CeRb2Br6 in P2_1/c was studied in r2SCAN+SOC, where its r2SCAN+SOC band gap equals 1.42 eV.